First-principles data

Task: estimate the DFT (r2SCAN) result for Zr3Rh2Sn3 [P-62m].
Answer: interband imaginary permittivity ε″ at 0.5 eV 45, interband imaginary permittivity ε″ at 0.75 eV 49, interband imaginary permittivity ε″ at 1 eV 63, interband imaginary permittivity ε″ at 1.25 eV 41, interband imaginary permittivity ε″ at 1.5 eV 30 and interband imaginary permittivity ε″ at 2 eV 19

Task: estimate the DFT (r2SCAN) result for Ta3Au [P4/mmm].
Answer: interband imaginary permittivity ε″ at 0.5 eV 94, interband imaginary permittivity ε″ at 0.75 eV 46, interband imaginary permittivity ε″ at 1 eV 38, interband imaginary permittivity ε″ at 1.25 eV 40, interband imaginary permittivity ε″ at 1.5 eV 31 and interband imaginary permittivity ε″ at 2 eV 18

Q: What does DFT (r2SCAN) give for Ca3AuN [Pm-3m]?
A: The interband imaginary permittivity ε″ at 0.5 eV is 68, the interband imaginary permittivity ε″ at 0.75 eV is 16, the interband imaginary permittivity ε″ at 1 eV is 6.3, the interband imaginary permittivity ε″ at 1.25 eV is 3.8, the interband imaginary permittivity ε″ at 1.5 eV is 3.2 and the interband imaginary permittivity ε″ at 2 eV is 2.1.

Task: estimate the DFT (r2SCAN) result for Zr2Pd4Al3 [C2/m].
Answer: interband imaginary permittivity ε″ at 3 eV 13 and interband imaginary permittivity ε″ at 5 eV 11

Task: estimate the DFT (r2SCAN) result for Sc2Pd4GaAl [P4/mmm].
Answer: interband imaginary permittivity ε″ at 0.5 eV 37, interband imaginary permittivity ε″ at 0.75 eV 22, interband imaginary permittivity ε″ at 1 eV 22, interband imaginary permittivity ε″ at 1.25 eV 29, interband imaginary permittivity ε″ at 1.5 eV 14 and interband imaginary permittivity ε″ at 2 eV 5.8

Task: estimate the DFT (r2SCAN) result for Mg5Ag4Ga [P4/mmm].
Answer: interband imaginary permittivity ε″ at 3 eV 5.8 and interband imaginary permittivity ε″ at 5 eV 2.3

Q: What does DFT (r2SCAN) give for HfSb [P63/mmc]?
A: The interband imaginary permittivity ε″ at 3 eV is 14 and the interband imaginary permittivity ε″ at 5 eV is 9.5.

Task: estimate the DFT (r2SCAN) result for CaAg2Al [R-3m].
Answer: interband imaginary permittivity ε″ at 0.5 eV 51, interband imaginary permittivity ε″ at 0.75 eV 42, interband imaginary permittivity ε″ at 1 eV 17, interband imaginary permittivity ε″ at 1.25 eV 8.9, interband imaginary permittivity ε″ at 1.5 eV 5.8 and interband imaginary permittivity ε″ at 2 eV 3.8

Task: estimate the DFT (r2SCAN) result for La3Pd4Al4 [Immm].
Answer: interband imaginary permittivity ε″ at 0.5 eV 57, interband imaginary permittivity ε″ at 0.75 eV 40, interband imaginary permittivity ε″ at 1 eV 34, interband imaginary permittivity ε″ at 1.25 eV 29, interband imaginary permittivity ε″ at 1.5 eV 27 and interband imaginary permittivity ε″ at 2 eV 17

Q: What does DFT (r2SCAN) give for Ni2PtAl3 [P4/mmm]?
A: The interband imaginary permittivity ε″ at 0.5 eV is 39, the interband imaginary permittivity ε″ at 0.75 eV is 23, the interband imaginary permittivity ε″ at 1 eV is 8.3, the interband imaginary permittivity ε″ at 1.25 eV is 5.4, the interband imaginary permittivity ε″ at 1.5 eV is 5.3 and the interband imaginary permittivity ε″ at 2 eV is 7.3.

Task: estimate the DFT (r2SCAN) result for Ni3PtGe4 [Pm].
Answer: interband imaginary permittivity ε″ at 3 eV 15 and interband imaginary permittivity ε″ at 5 eV 12

Task: estimate the DFT (r2SCAN) result for La4Au9Al13 [P-6m2].
Answer: interband imaginary permittivity ε″ at 3 eV 14 and interband imaginary permittivity ε″ at 5 eV 7.0

Task: estimate the DFT (r2SCAN) result for WPdPt14 [P4/mmm].
Answer: interband imaginary permittivity ε″ at 0.5 eV 198, interband imaginary permittivity ε″ at 0.75 eV 98, interband imaginary permittivity ε″ at 1 eV 63, interband imaginary permittivity ε″ at 1.25 eV 64, interband imaginary permittivity ε″ at 1.5 eV 47 and interband imaginary permittivity ε″ at 2 eV 27

Q: What does DFT (r2SCAN) give for TaCo [Pnma]?
A: The interband imaginary permittivity ε″ at 0.5 eV is 67, the interband imaginary permittivity ε″ at 0.75 eV is 43, the interband imaginary permittivity ε″ at 1 eV is 35, the interband imaginary permittivity ε″ at 1.25 eV is 32, the interband imaginary permittivity ε″ at 1.5 eV is 32 and the interband imaginary permittivity ε″ at 2 eV is 30.

Q: What does DFT (r2SCAN) give for La3Pd2CuAl3 [P-62m]?
A: The interband imaginary permittivity ε″ at 0.5 eV is 49, the interband imaginary permittivity ε″ at 0.75 eV is 39, the interband imaginary permittivity ε″ at 1 eV is 38, the interband imaginary permittivity ε″ at 1.25 eV is 37, the interband imaginary permittivity ε″ at 1.5 eV is 29 and the interband imaginary permittivity ε″ at 2 eV is 21.

Task: estimate the DFT (r2SCAN) result for Zn2GaSiAs4 [I-42m].
Answer: interband imaginary permittivity ε″ at 3 eV 5.3 and interband imaginary permittivity ε″ at 5 eV 13

Task: estimate the DFT (r2SCAN) result for MnAl2 [Cmcm].
Answer: interband imaginary permittivity ε″ at 3 eV 18 and interband imaginary permittivity ε″ at 5 eV 13

Task: estimate the DFT (r2SCAN) result for Li2Ca3Al [P-3m1].
Answer: interband imaginary permittivity ε″ at 3 eV 4.8 and interband imaginary permittivity ε″ at 5 eV 2.2

Q: What does DFT (r2SCAN) give for V3Cr2Ni [P4/mmm]?
A: The interband imaginary permittivity ε″ at 3 eV is 29 and the interband imaginary permittivity ε″ at 5 eV is 9.6.

Q: What does DFT (r2SCAN) give for Sc3Pd2 [P4/mbm]?
A: The interband imaginary permittivity ε″ at 3 eV is 8.9 and the interband imaginary permittivity ε″ at 5 eV is 8.8.

Q: What does DFT (r2SCAN) give for Y8AuSe4S3 [R-3m]?
A: The interband imaginary permittivity ε″ at 3 eV is 3.7 and the interband imaginary permittivity ε″ at 5 eV is 5.4.

Q: What does DFT (r2SCAN) give for LaAg2In [Fm-3m]?
A: The interband imaginary permittivity ε″ at 3 eV is 9.5 and the interband imaginary permittivity ε″ at 5 eV is 7.3.

Task: estimate the DFT (r2SCAN) result for Ca2Rh12Si7 [P-3].
Answer: interband imaginary permittivity ε″ at 3 eV 13 and interband imaginary permittivity ε″ at 5 eV 6.6

Q: What does DFT (r2SCAN) give for BaPd2Si [Cmcm]?
A: The interband imaginary permittivity ε″ at 3 eV is 9.2 and the interband imaginary permittivity ε″ at 5 eV is 4.7.